cubic TiTaRu2 (Fm-3m)
functional: SevenNet-0 (machine-learned potential)
remark: without LO-TO splitting
highest phonon wavenumber at q = 0 (without LO–TO splitting): 165 cm⁻¹

BaIn2P2 (P63/mmc)
functional: PET-MAD-S 1.6 (machine-learned potential)
remark: without LO-TO splitting
highest phonon wavenumber at q = 0 (without LO–TO splitting): 270 cm⁻¹